the gas-phase dissociative electron attachment e⁻ + ZnH(NMe2) → ZnH + NMe2⁻ was studied in r²SCAN-D4//ωB97X-D3(BJ) (remark: not checked against measurements), where its thermochemical threshold energy at 0 K equals 2.34 eV.
Within PBE0-D3(BJ)//ωB97X-D3(BJ), the gas-phase dissociative ionization e⁻ + W(CO)5(NCMe) → W(CO)5 + MeCN⁺ + 2 e⁻ (NCMe: acetonitrile) (remark: not checked against measurements) is found to have a thermochemical threshold energy at 0 K of 13.34 eV.
the gas-phase dissociative electron attachment e⁻ + As(iPr)Cl2 → AsCl2 + iPr⁻ was studied in PBE0-D3(BJ)//ωB97X-D3(BJ) (remark: not checked against measurements), where its thermochemical threshold energy at 0 K equals 2.82 eV.
Within CCSD(T)//ωB97X-D3(BJ), the gas-phase dissociative ionization e⁻ + AlH2(nPr) → AlH2 + nPr⁺ (rearranged) + 2 e⁻ (remark: not checked against measurements) is found to have a thermochemical threshold energy at 0 K of 10.57 eV.
Within PBE0-D3(BJ)//ωB97X-D3(BJ), the gas-phase dissociative electron attachment e⁻ + SiMeBr2 → SiMeBr + Br⁻ (remark: not checked against measurements) is found to have a thermochemical threshold energy at 0 K of -0.40 eV.
the gas-phase dissociative electron attachment e⁻ + Ti(OiPr) → Ti⁻ + OiPr was studied in B2GP-PLYP-D3(BJ)//ωB97X-D3(BJ) (remark: not checked against measurements; a ground state's spin is unsure), where its thermochemical threshold energy at 0 K equals 4.05 eV.
Within PBE0-D3(BJ)//ωB97X-D3(BJ), the electron-induced heterolytic dissociation MnI(CO) → MnI⁻ + CO⁺ in the gas phase (remark: not checked against measurements) is found to have a thermochemical threshold energy at 0 K of 13.36 eV.
Within ωB97M-V//ωB97X-D3(BJ), the gas-phase dissociative ionization e⁻ + Cu(hfac)(vtms) → Cu(vtms)⁺ (rearranged) + hfac + 2 e⁻ (hfac: hexafluoroacetylacetonato, vtms: vinyltrimethylsilane) (remark: not checked against measurements) is found to have a thermochemical threshold energy at 0 K of 10.47 eV.
Within ωB97M-V//ωB97X-D3(BJ), the gas-phase DEA reaction e⁻ + TeS → Te + S⁻ (remark: not checked against measurements) is found to have a thermochemical threshold energy at 0 K of 1.04 eV.
Within ωB97M-V//ωB97X-D3(BJ), the gas-phase ion-pair formation e⁻ + BMeBr2 → BMeBr⁺ + Br⁻ + e⁻ (remark: not checked against measurements) is found to have a thermochemical threshold energy at 0 K of 7.65 eV.
the gas-phase dissociative ionization e⁻ + CuCl(NMe3) → Cu(NMe3) + Cl⁺ + 2 e⁻ was studied in r²SCAN-D4//ωB97X-D3(BJ) (remark: not checked against measurements), where its thermochemical threshold energy at 0 K equals 18.06 eV.
Within B2GP-PLYP-D3(BJ)//ωB97X-D3(BJ), the gas-phase dissociative electron attachment e⁻ + PFBr2 → PBr2 + F⁻ (remark: not checked against measurements) is found to have a thermochemical threshold energy at 0 K of 1.44 eV.